Simulation summary

β-AgMgSb in P4/nmm, (100) surface, 8.9 Å film by GGA-PBE -> average nearest-neighbor distance ⟨d_NN⟩ 2.837 Å, slab thickness between the outermost nuclei 7.953 Å, smallest interatomic separation 2.796 Å
CuNbO3 in C2/m, (100) surface, 5.1 Å film by GGA-PBE -> average nearest-neighbor distance ⟨d_NN⟩ 1.847 Å, slab thickness between the outermost nuclei 4.092 Å, smallest interatomic separation 1.798 Å
CsO3Cl in Pmn21, (100) surface, 16.4 Å film by GGA-PBE -> average nearest-neighbor distance ⟨d_NN⟩ 1.850 Å, slab thickness between the outermost nuclei 15.18 Å, smallest interatomic separation 1.506 Å
AlTaTe4 in P2/m, No. 10, 2D sheet, 1L nanosheet by PBE+D3(BJ) -> average nearest-neighbor distance ⟨d_NN⟩ 2.768 Å, height difference Δz between the highest and lowest atoms 3.520 Å, cell length a 3.644 Å, cell parameter along the b axis 6.845 Å
Bi2InSbTe3Se3 in Cm, No. 8, 2D sheet, 1L nanosheet by PBE+D3(BJ) -> average nearest-neighbor distance ⟨d_NN⟩ 2.854 Å, height difference Δz between the highest and lowest atoms 7.369 Å, cell length a 4.174 Å, cell parameter along the b axis 7.280 Å
SrZrAl2Ge2 in Imm2, No. 44, (010) facet, 4.2 Å slab by GGA-PBE -> average nearest-neighbor distance ⟨d_NN⟩ 2.670 Å, slab thickness between the outermost nuclei 3.095 Å, smallest interatomic separation 2.482 Å
ZrTiN2 in P-6m2, (11-20) surface, 4.6 Å film by GGA-PBE -> average nearest-neighbor distance ⟨d_NN⟩ 2.021 Å, slab thickness between the outermost nuclei 3.042 Å, smallest interatomic separation 1.932 Å
GaAl in Cm, No. 8, (010) facet, 4.5 Å slab by GGA-PBEsol -> average nearest-neighbor distance ⟨d_NN⟩ 2.803 Å, slab thickness between the outermost nuclei 3.074 Å, smallest interatomic separation 2.783 Å
CaBi2, thin film exposing the (001) face, ~9 Å thick, outermost Ca replaced by Sr by GGA-PBEsol -> average nearest-neighbor distance ⟨d_NN⟩ 3.134 Å, height difference Δz between the highest and lowest atoms 7.271 Å, minimum distance d_min from a substitution site to any atom in the rest of the slab 3.393 Å
yttrium scandate in P2_1/m, No. 11, (010) facet, 7.5 Å slab by r²SCAN -> average nearest-neighbor distance ⟨d_NN⟩ 2.069 Å, slab thickness between the outermost nuclei 5.853 Å, smallest interatomic separation 1.952 Å
Li3Sb in P63/mmc, (11-20) surface, 6.8 Å film by LDA -> average nearest-neighbor distance ⟨d_NN⟩ 2.606 Å, slab thickness between the outermost nuclei 4.637 Å, smallest interatomic separation 2.551 Å
beta-nickel monoaluminide, (110) facet, 12.2 Å slab by GGA-PBEsol -> average nearest-neighbor distance ⟨d_NN⟩ 2.447 Å, slab thickness between the outermost nuclei 10.30 Å, smallest interatomic separation 2.387 Å
CaF2-type nickel disilicide, (110) facet, 9.6 Å slab by GGA-PBE -> average nearest-neighbor distance ⟨d_NN⟩ 2.327 Å, slab thickness between the outermost nuclei 7.792 Å, smallest interatomic separation 2.286 Å
Al5GaAs6 in P31m, No. 157, (10-10) facet, 12.1 Å slab by GGA-PBE -> average nearest-neighbor distance ⟨d_NN⟩ 2.455 Å, slab thickness between the outermost nuclei 10.53 Å, smallest interatomic separation 2.418 Å
InGaS2 in P-3m1, No. 164, 2D sheet, 2-layer slab by PBE+D3(BJ) -> average nearest-neighbor distance ⟨d_NN⟩ 2.446 Å, height difference Δz between the highest and lowest atoms 12.93 Å, mean interlayer distance 7.872 Å
Al3Sn in I4/mmm, No. 139, (100) facet, 4.3 Å slab by GGA-PBEsol -> average nearest-neighbor distance ⟨d_NN⟩ 2.877 Å, slab thickness between the outermost nuclei 3.034 Å, smallest interatomic separation 2.793 Å
GeSiO4 in C2, No. 5 by GGA-PBEsol (remark: doubtful) -> average nearest-neighbor distance ⟨d_NN⟩ 1.674 Å
zinc-blende CdS in F-43m, (110) surface, 12.4 Å film by GGA-PBE -> average nearest-neighbor distance ⟨d_NN⟩ 2.523 Å, slab thickness between the outermost nuclei 10.80 Å, smallest interatomic separation 2.487 Å
B2 RuAl in Pm-3m, (110) surface, 10.6 Å film by GGA-PBE -> average nearest-neighbor distance ⟨d_NN⟩ 2.588 Å, slab thickness between the outermost nuclei 8.456 Å, smallest interatomic separation 2.582 Å
SnPtSSe3 in Pm, sheet, 1 layer by PBE+D3(BJ) -> average nearest-neighbor distance ⟨d_NN⟩ 2.502 Å, height difference Δz between the highest and lowest atoms 3.092 Å, cell length a 3.726 Å, cell parameter along the b axis 6.429 Å
β-GaAlO3, (100) facet, 17.9 Å slab by GGA-PBE -> average nearest-neighbor distance ⟨d_NN⟩ 1.821 Å, slab thickness between the outermost nuclei 15.96 Å, smallest interatomic separation 1.768 Å
MgIr2Si in Fm-3m, No. 225, (110) facet, 4.2 Å slab by r²SCAN -> average nearest-neighbor distance ⟨d_NN⟩ 2.526 Å, slab thickness between the outermost nuclei 3.140 Å, smallest interatomic separation 2.447 Å
monoclinic gallium telluride, 2D sheet, 1L nanosheet by r²SCAN+D3(BJ) -> average nearest-neighbor distance ⟨d_NN⟩ 2.540 Å, height difference Δz between the highest and lowest atoms 5.400 Å, cell length a 4.084 Å, cell parameter along the b axis 23.46 Å
hcp zinc in P6_3/mmc, No. 194, (10-10) facet, 9.2 Å slab by GGA-PBE -> average nearest-neighbor distance ⟨d_NN⟩ 2.656 Å, slab thickness between the outermost nuclei 7.391 Å, smallest interatomic separation 2.656 Å